[PBEsol+SOC] Cu₄NiCd (No. 123): density of states within about 0.2 eV of the Fermi level = 0.368 states/eV per atom
[DFT (PBEsol)] BaFeO2H (P4/mmm), spins 120° spiral: density of states within about 0.4 eV of the Fermi level = 0.361 states/eV per atom, largest spin moment on one atom = 2.638 μB
[DFT (r2SCAN)] Ba₂CuO₂F (No. 166): volume = 21.5 Å³ per atom
[r²SCAN+rVV10] LaNiO₆Br (No. 149) (remark: not the ground state): volume = 12.5 Å³ per atom